Within r²SCAN, a $\mathrm{Mn_{Sn}}$ center in Pd$_5$SnSe in P4/mmm (1 out of 4) is found to have a DOS near E$_F$ (about ±0.4 eV) of 0.490 states/eV per atom, a spin polarisation of the electronic states near the Fermi level of -0.91 %, a net spin magnetisation per cell of 4.956 Bohr magnetons and a maximum local spin moment of 4.439 Bohr magnetons.

Within GGA-PBEsol, a $\mathrm{Ga_{Sn}}$ center (site 3 of 6) in AuCuSn$_2$ in P1 (1 out of 12) is found to have a DOS near E$_F$ (about ±0.4 eV) of 0.351 states/eV per atom.